Computed values

With r2SCAN meta-GGA, we obtain for LaReBeB3 (space group Cmmm) a formation energy of -0.34 eV/atom.
Calculations on Na2CaAl2SiO4(PO4)2 (space group Cc) with r2SCAN meta-GGA yield a formation energy of -2.87 eV/atom.
With r2SCAN meta-GGA, we obtain for GaAl(BO3)2 (space group R-3) a formation energy of -2.65 eV/atom.
Calculations on Ta3C2 (space group R-3m) with r2SCAN meta-GGA yield a formation energy of -0.70 eV/atom.
Calculations on BaCa3Te2Se2 (space group P4/nmm) with r²SCAN+rVV10 yield a formation energy of -2.10 eV/atom.
With GGA-PBEsol, we obtain for Ti2V9Se16 (space group P-1) a formation energy of -0.86 eV/atom.
With r²SCAN+rVV10, we obtain for Mg7Hg7ZnMoSe8S8 (space group Pm) a formation energy of -0.78 eV/atom.
With r2SCAN meta-GGA, we obtain for BaCaMg4N4 (space group P-3m1) a formation energy of -0.85 eV/atom.
With r2SCAN meta-GGA, we obtain for Be2SnSiN4 (space group Pc) a formation energy of -0.90 eV/atom.
With r²SCAN+rVV10, we obtain for NbReO6 (space group P-1) a formation energy of -2.14 eV/atom.
Calculations on Y2ThGeON4 (space group I4/mcm) with r2SCAN meta-GGA yield a formation energy of -1.84 eV/atom.
Calculations on Sr3SiO5 (space group P4/ncc) with r2SCAN meta-GGA yield a formation energy of -3.22 eV/atom.
Calculations on BiAsO3 (space group P21/c) with optB86b-vdW yield a formation energy of -1.37 eV/atom.
With GGA-PBEsol, we obtain for KNa3GeNb2TeO12 (space group C2/m) a formation energy of -2.00 eV/atom.
With r2SCAN meta-GGA, we obtain for Sc2TeSe2 (space group R-3m) a formation energy of -1.72 eV/atom.
With r2SCAN meta-GGA, we obtain for Co3Ir (space group P2/c) a formation energy of 0.04 eV/atom.
Calculations on Sr7Mg4Cd13As16 (space group P3m1) with r²SCAN+rVV10 yield a formation energy of -0.79 eV/atom.
With r2SCAN meta-GGA, we obtain for Ba2TeSe5 (space group Pmmn) a formation energy of -1.23 eV/atom.
Calculations on Sc3SbTe3 (space group I4132) with r²SCAN+rVV10 yield a formation energy of -1.34 eV/atom.
With r2SCAN meta-GGA, we obtain for Cr2ZrO8 (space group Pmn21) a formation energy of -2.27 eV/atom.
Calculations on Ag3Hg2In (space group P-3m1) with r2SCAN meta-GGA yield a formation energy of 0.02 eV/atom.
Calculations on ScO (space group Fm-3m) with GGA-PBEsol yield a formation energy of -3.05 eV/atom.
With HSEsol, we obtain for LiLaAg15Ga8Al7Se32 (space group P2) a formation energy of -0.71 eV/atom.
Calculations on Ta4BeB7 (space group P63/mmc) with r2SCAN meta-GGA yield a formation energy of -0.71 eV/atom.